Simulation summary

We ran r2SCAN on HSE06 geometries on Ca at the Al position paired with Ca at the Al position (Ca_Al–Ca_Al) in AlN (charge +1, spin 3/2, about C1 symmetry, nucleus: N with 3 Al at 1.90 to 1.94 Å and 1 Ca at 2.22 Å, 3.82 Å from the atom with the most spin) (remark: the ground state is unsure) and found that its C_Q(¹⁴N) is 4.67 MHz and its net spin within the atom's Voronoi cell is 0.693 electrons.
We ran rev-vdW-DF2 on the elementary step NH3* → NH2* + H* on CH2CHCH2-covered Ir(111) with 2.9 preadsorbed CH2CHCH2 per nm² (periodic surface cell of 1.03 square nanometres) (remark: not checked against measurements) and found that its Δ_rE for separately adsorbed species is 0.04 eV.
We ran RPBE//rev-vdW-DF2 on the reaction H2* → 2 H* on Ni/Si-terminated NiSi(111) precovered with 1.9 (EtCp) per nm² (1.54 nm² cell) (remark: any barrier to entering the layer is left out) and found that its transition-state energy referenced to the vapour-phase reactant is 0.30 eV.
We ran HSE06 + one-dimensional multiphonon theory on N on O's site next to Si on Ga's site in InGaZnO4 (P2/m) (with its cations ordered, on the O site with 2 Ga + 2 Zn neighbours at a mean 2.03 Å, net spin 1 μB at charge +1 and 0 μB at charge 0) (remark: such values missed their lab check badly, and real capture can be far faster) and found that its direct NMP hole capture cross section, 150 K, charge state 0 is 6.3e-15 cm², its direct multiphonon rate coefficient for hole capture at T = 300 K into the defect with initial charge q = 0 is 5.5e-08 cm³/s and its local Arrhenius activation energy of the cross-section for capturing a hole at charge 0, near 300 K is 0.01 eV.
When the reaction Si-O + NH3 → Si-NH2 + H-O of one molecule with one Si-O bond in BSG oxide with a 4:15 B-to-Si atomic ratio (simulation cell Si30B8O72) (encounter complex before reaction at one typical 1.61 Å bond, first shell of attacked Si: 4 O, of departing O: 2 Si, angle at O 153°) is calculated with r2SCAN+rVV10 (remark: the glass is a bond-switching model; other bonds change too), the d(Si–O) between the attacked and leaving atoms is 1.61 Å, the r(Si_attacked–N_molecule) is 4.65 Å, the distance between the N of the molecule and the transferred H is 1.02 Å and the d(O_leaving–H_transferred) is 4.32 Å.
When the reaction O-H* + InCl3 → O-InCl2* + HCl (first ligand exchange) on hydroxylated m-HfO2(-111) with 2.3 terminal and 2.3 bridging OH per nm² (computational cell spanning 1.31 nm^2) is calculated with RPBE//r2SCAN+rVV10 (remark: r2SCAN+rVV10 missed its lab check on barriers; no saddle was found), the activation energy E_a measured from the adsorbed state is 1.41 eV.
We ran HSE06 on Sc at the Al position (Sc_Al) in α-AlF3 (R-3c) (remark: this charge state isn't settled) and found that its nearest-neighbor Sc-F distance (charge state 0) is 1.97 Å, its Sc off-site displacement, q = 0 is 0.00 Å, its nearest-neighbor Sc-F distance (charge state -1) is 2.06 Å and its Sc off-site displacement, q = -1 is 0.00 Å.
We ran rev-vdW-DF2 on the reaction Ru(chd)(CO)3* → Ru(chd)(CO)2* + CO* on Al-terminated RuAl(100) precovered with 16.1 H per nm² (1.61 nm² cell, chd: 1,3-cyclohexadiene) (remark: the saddle has no imaginary mode on a rigid slab; the saddle is mainly another motion than the bond's breaking) and found that its breaking Ru-C bond distance at the TS is 3.35 Å, its net Bader charge on the adsorbate in the activated complex is -2.95 e and its ZPVE correction to the forward barrier height is -0.05 eV.
When layered hexagonal (held flat) Al0.67Sc0.33N with C on 2.08% of the anion sites and O on 2.08% of the anion sites (0 GPa, Al32Sc16CN46O quasirandom supercell, single configuration) is calculated with r2SCAN+rVV10, the mean net Bader charge of Al is 2.51 e, the mean net Bader charge of Sc is 1.88 e, the mean net Bader charge of N is -2.30 e, the mean net Bader charge of O is -1.62 e and the mean net Bader charge of C is -2.77 e.
We ran HISS on O vacancy close to the GaN(0001)/HfO2 interface (N-face (000-1) GaN/a-HfO2 interface 2, site 4.7 Å into the HfO2, bonded to 3 Hf) (remark: one site in one model; one charge is only metastable; not converged with the cell's size; a lower structure may be missing; the same calculation in HSE06 missed its lab check) and found that its thermodynamic charge transition level ε(+2/+1) referenced to the GaN valence band maximum is 4.11 eV.
When the recoil ejection of SiHF from the surface of H-terminated Si0.5Ge0.5(100)-(2×1) (one H per dimer atom) after addition of 3.3 HF per nm² (individual trajectory after a 5.479 eV surface-normal kick toward the vacuum on SiHF as a whole, linked to the slab by 2 Si–Ge bonds, its Si located 3.13 Å below the uppermost atom, 1.22 nm² cell at 0 K) is calculated with r2SCAN molecular dynamics, the magnetic moment summed over the atomic spheres of the SiHF at 11.8 fs is 0.00 Bohr magnetons, the magnetic moment summed over the atomic spheres of the SiHF at 23.8 fs is 0.00 Bohr magnetons, the magnetic moment summed over the atomic spheres of the SiHF at 40.3 fs is 0.00 Bohr magnetons, the magnetic moment summed over the atomic spheres of the SiHF at 65.8 fs is 0.18 Bohr magnetons, the magnetic moment summed over the atomic spheres of the SiHF at 106.3 fs is 0.00 Bohr magnetons and the magnetic moment summed over the atomic spheres of the SiHF at 154.28 fs is 0.00 Bohr magnetons.
We ran B3LYP-D4/C-PCM on the third transition state in the aqueous cleavage of the Si-N bond of Si(OSiH3)2(NH2)-NHSiH3 (a cluster model of silicon oxynitride) by F⁻ with NH4⁺ (3 further explicit waters, etchant at 1 mol/L, its parts already together, associative path; at this point: Si-O forms) and found that its silicon–nitrogen separation along the bond to the leaving group is 1.749 Å, its abs(ν_imag) is 69 cm^-1, its length of the forming Si–O bond is 2.594 Å and its forming bond–leaving group bond angle is 84 deg.
When ZrO2 in the tetragonal P42/nmc structure with La replacing 3.12% of the cations and Cl replacing 1.56% of the anions (0 GPa, Zr31LaO63Cl quasirandom supercell, single configuration) is calculated with HSE06 on r2SCAN+rVV10 geometries (remark: not checked against measurements), the highest occupied state relative to that of the ferroelectric Pca2_1 phase (anion alignment) is -0.11 eV and the ΔE_CBM vs polar Pca21 phase (anion alignment) is 0.23 eV.
When an ordered monolayer of the alcohol C12H26O (R-OH → RO* + ½ H2, R = dodecyl) on clean Ta(110) (areal density 4.35 nm⁻², 1-molecule supercell) is calculated with BEEF-vdW on rev-vdW-DF2 geometries (remark: this kind of calculation missed its lab check; such changes were mostly too negative), the work function change upon coating is -2.26 eV.
We ran r2SCAN on P at the N position paired with the N self-interstitial (P_N–N_i) in GaN (charge +1, C1 symmetry, local vibrational mode: the 2nd highest of 6 found about its light atoms) (remark: may lie within the host's longitudinal optical band) and found that its mode kinetic energy fraction on the defect N is 0.33, its fractional contribution of a nearby nitrogen atom to the kinetic energy of the mode (greater of 2 such contributions) is 0.12, its squared amplitude of the normalised mass-weighted eigenvector on one N atom at a distance of 1.74 Å from the defect P is 0.10, its fraction of the mode's kinetic energy on a nearby N atom (smaller contribution of 2 such atoms) is 0.08, its squared amplitude of the normalised mass-weighted eigenvector on one N atom at a distance of 1.78 Å from the defect P is 0.07 and its mode kinetic energy fraction on the defect P is 0.04.
We ran DD-RSH-CAM on Y at the Zn position (Y_Zn) in Zn4SeS3 (P-43m) (ordered alloy) (remark: a charge may not be stable; this method missed its lab check on levels) and found that its zero-phonon line (ZPL) for hole capture at q = 0 is 3.46 eV, its relaxation energy E_rel (hole capture, initial charge 0) is 0.73 eV, its mean energy of the phonons coupled to hole capture by a centre of charge 0 is 26 meV, its lower-bound estimate of the Huang–Rhys parameter S for hole trapping in charge state 0 is 28.0, its classical activation barrier to radiationless hole capture at a centre of charge 0 is 2.56 eV and its emission peak energy for radiative hole capture in charge state 0 is 2.73 eV.
We ran r2SCAN + defect scattering theory on one added atom of aluminum in Ni5Al3 (Cmmm) (on the Ni sublattice, displacing the host Ni, axes chosen with a < b) (remark: not checked against measurements; less reliable, as a host atom has left its site; may depend on the cell's size) and found that its orientationally averaged specific residual resistivity (dilute limit) is 48.1 μΩ cm per at.%, its a-axis residual resistivity per atomic percent in the dilute limit is 36.0 μΩ cm per at.%, its dilute-limit defect resistivity per at.% for current along b is 71.3 μΩ cm per at.% and its Δρ_0,c per at.% in the dilute limit is 36.9 μΩ cm per at.%.
We ran optB86b-vdW on r2SCAN geometries on Mn on Al's site in Mo3Al (Pm-3n) (rich limits set by the pure elements or spontaneous vacancies, ignoring other compounds) (remark: not checked against measurements) and found that its solution energy of Mn under Mo-rich conditions, relative to bulk Mn is 0.46 eV and its solution energy of Mn under Al-rich conditions, relative to bulk Mn is 1.37 eV.
We ran r2SCAN on (001) cleavage of ZrO2 (P42/nmc) (tetragonal structure, split between layers separated by 0.56 Å, exposing O on each face) and found that its areal density of broken bonds is 30.8 per nm² and its longitudinal modulus along the plane normal is 298 GPa.
When vanadium (V, which isn't a vacancy) on Ga's site in beta-Ga2O3 (C2/m) (on the Ga site with 6 O neighbours at a mean 2.00 Å, net spin 1 μB at charge +1 and 2 μB at charge 0) is calculated with DD-r2SCAN + one-dimensional multiphonon theory with HSE06 coupling (remark: the host also self-traps holes; other routes probably dominate; such values missed their lab check badly, and real capture can be far faster), the direct NMP hole capture cross section, 300 K, charge state 0 is 6.3e-24 cm².
We ran G0W0@ωB97X-D3(BJ)//ωB97X-D3(BJ) on gaseous SnCl2(NEt2) (name: dichloro(diethylamido)tin) (remark: not checked against measurements) and found that its BE of occupied level 19 (levels counted from the highest, degeneracies grouped) is 16.9 eV, its BE of occupied level 20 (levels counted from the highest, degeneracies grouped) is 17.4 eV, its BE of occupied level 21 (levels counted from the highest, degeneracies grouped) is 19.9 eV, its BE of occupied level 22 (levels counted from the highest, degeneracies grouped) is 20.3 eV, its BE of occupied level 23 (levels counted from the highest, degeneracies grouped) is 21.5 eV and its BE of occupied level 24 (levels counted from the highest, degeneracies grouped) is 23.5 eV.
When Mn at the Hf position (Mn_Hf) in HfSiO4 (I41/amd) (total spin moment of 5 μB in the +2 charge state and 4 μB in the +1 charge state) is calculated with r2SCAN (remark: the spin is unsure; one charge would lose its carrier to a band), the generalized coordinate change ΔQ, charge states +2/+1 is 4.05 amu^½ Å and the ΔR_max between charge states +2 and +1 is 0.63 Å.
When an O atom (bonded to 2 In and 2 Ga; 3.96 Å from the defect) at interstitial H (charge -1; as a hydroxyl; nearest metals Ga at 2.3 Å, Zn at 2.4 Å, Zn at 2.7 Å, In at 2.8 Å and Ga at 2.8 Å) in a-InGaZnO (In:Ga:Zn = 1:3:2) is calculated with LAK on r2SCAN geometries (remark: such values missed their lab check; a learned potential made the glass; metals trap two of the electrons, and in HSE06 such forms are almost never as stable as charge +1; includes a lasting rearrangement of the glass), the oxygen-17 quadrupolar coupling C_Q is 3.35 MHz.
When an O atom (bonded to 3 Ga; 3.02 Å from the defect) at an O vacancy holding one H (charge +1; as H on metal; the missing O was bonded to 2 Ga and 1 Zn; nearest metals Ga at 1.6 Å, Zn at 2.3 Å, Ga at 2.8 Å, Ga at 2.8 Å and Ga at 3.2 Å) in amorphous ternary oxide containing gallium and zinc in a mole ratio of 5 to 1 is calculated with HSE06 on r2SCAN geometries (remark: such values missed their lab check; a learned potential made the glass), the oxygen-17 quadrupolar coupling C_Q is 6.49 MHz.